DFT results

formula & case & functional & remark & result \\
\hline
monolayer of In2SeTe2 adopting the α-In2Se3 structure, layer sequence Te–In–Te–In–Se from top to bottom & ref. polar phase with the 4-coordinated metal on the bottom, AbCaB stacking with both metals 6-coordinated and the central anion centred, polar-phase lattice constant & HSE06 on r2SCAN+rVV10 geometries & not checked against measurements & ΔE_tot w.r.t. the polar polymorph 209.98 meV per 5-atom cell \\
AlGaSeTe2 monolayer of the α-In2Se3 structure type, stacked Te-Al-Se-Ga-Te upward from the bottom & the polar form is the one with its fourfold metal below, in a form with one fourfold metal, as in the polar form, but sheared, on its own relaxed lattice & r2SCAN & not checked against measurements; the gap closes away from the polar form, so it's sensitive to the k-mesh; the polar form is unstable & ΔE_tot w.r.t. the polar polymorph -24.21 meV per 5-atom cell \\
1L Ga2SeTe2 (α-In2Se3 prototype, bottom→top Te-Ga-Se-Ga-Te) & second-lowest form kept from a search in a 1×1 cell, on the polar form's lattice, space group Cm & r2SCAN+rVV10 & not checked against measurements; the gap closes away from the polar form, so it's sensitive to the k-mesh; the polar form has no barrier to reversal; only roughly relaxed, and may have returned to the polar or another known form & ΔE_tot w.r.t. the polar polymorph -101.00 meV per 5-atom cell \\
AlGaTe3 monolayer, α-In2Se3 structure, tellurium-aluminum-tellurium-gallium-tellurium from the bottom & reference: polar form with bottom tetrahedral metal, reversed-polarization form at its own equilibrium lattice constant & LDA & not checked against measurements; rough, as the gap is nearly or fully closed; the gap closes away from the polar form, so it's sensitive to the k-mesh; the polar form is unstable & ΔE_tot w.r.t. the polar polymorph -405.24 meV per 5-atom cell \\
an α-In2Se3-type monolayer of In2O3 & in a form that is polar, but stacked as AbBaC, on its own relaxed lattice & r2SCAN+rVV10 & not checked against measurements; the polar form has no barrier to reversal & ΔE_tot w.r.t. the polar polymorph -3.32 meV per 5-atom cell \\
single-layer Ga2S3 with an α-In2Se3-type structure & at -2% biaxial strain, in a form with both metals fourfold, on the polar form's lattice & r2SCAN & not checked against measurements & ΔE_tot w.r.t. the polar polymorph 112.93 meV per 5-atom cell \\
GaInS3 monolayer, α-In2Se3 structure, sulfur-gallium-sulfur-indium-sulfur from the bottom & the polar form is the one with its fourfold metal below, lowest form kept from a search in a 1×1 cell, on the polar form's lattice, space group P3m1 & r2SCAN+rVV10 & not checked against measurements; only roughly relaxed, and may have returned to the polar or another known form & ΔE_tot w.r.t. the polar polymorph 3.00 meV per 5-atom cell; magnitude of the electrostatic potential step across it 1.72 V; distance between the top and bottom atomic planes 6.09 Å \\
1L Ga2Se2Te (α-In2Se3 prototype, bottom→top Se-Ga-Te-Ga-Se) & in a form with both metals fourfold, on its own relaxed lattice & LDA & not checked against measurements; rough, as the gap is nearly or fully closed; the gap closes away from the polar form, so it's sensitive to the k-mesh; the polar form is unstable & ΔE_tot w.r.t. the polar polymorph -52.29 meV per 5-atom cell \\
α-In2Se3-type Al2S2Se QL, atomic order S-Al-S-Al-Se (bottom first) & the polar form is the one with its fourfold metal below, in a form with sixfold metals and the middle anion off-centre, on its own relaxed lattice & r2SCAN & not checked against measurements & ΔE_tot w.r.t. the polar polymorph 191.19 meV per 5-atom cell \\
1L In2SSe2 (α-In2Se3 prototype, bottom→top Se-In-S-In-Se) & lowest form kept from a search in a 1×2 cell, on the polar form's lattice, space group P3m1 & r2SCAN+rVV10 & not checked against measurements; only roughly relaxed, and may have returned to the polar or another known form & ΔE_tot w.r.t. the polar polymorph 0.00 meV per 5-atom cell; magnitude of the electrostatic potential step across it 1.50 V; distance between the top and bottom atomic planes 6.56 Å \\
an α-In2Se3-type monolayer of AlInTe3 (Te-Al-Te-In-Te from the bottom) & the polar form is the one with its fourfold metal below, in a form with sixfold metals and the middle anion centred (AbCaB), on the polar form's lattice & r2SCAN+rVV10 & not checked against measurements & ΔE_tot w.r.t. the polar polymorph 331.80 meV per 5-atom cell \\
α-In2Se3-type In2S2Se QL, atomic order S-In-S-In-Se (bottom first) & top-tetrahedral reversed form strained to the lattice of the bottom-tetrahedral polar form & PBEsol & not checked against measurements & ΔE_tot w.r.t. the polar polymorph 0.10 meV per 5-atom cell; electric potential of the vacuum above relative to the vacuum below 1.625 V \\
AlInSe2Te monolayer of the α-In2Se3 structure type, stacked Se-Al-Te-In-Se upward from the bottom & ref. polar phase with the 4-coordinated metal on the bottom, AbCaB stacking with both metals 6-coordinated and the central anion centred, polar-phase lattice constant & LDA & not checked against measurements; rough, as the gap is nearly or fully closed; the gap closes away from the polar form, so it's sensitive to the k-mesh; the polar form is unstable & ΔE_tot w.r.t. the polar polymorph -107.31 meV per 5-atom cell \\
an α-In2Se3-type monolayer of Ga2Se3 & at -4% biaxial strain, in a form with sixfold metals and the middle anion off-centre, on the polar form's lattice & LDA & not checked against measurements; the gap closes away from the polar form, so it's sensitive to the k-mesh & ΔE_tot w.r.t. the polar polymorph 33.94 meV per 5-atom cell \\